First-principles data

[r2SCAN with HSE06 band edges] orthorhombic-I zirconia in Pbca, S dopant on an O site, Wyckoff site 8c, atomic coordinates 0.13, 0.71, 0.37 (remark: further charges may be stable): transition level (+4/+2) above E_v = 1.62 eV, transition level (+4/+2) below E_c = 3.76 eV, transition level (+2/0) above E_v = 1.90 eV, transition level (+2/0) below E_c = 3.48 eV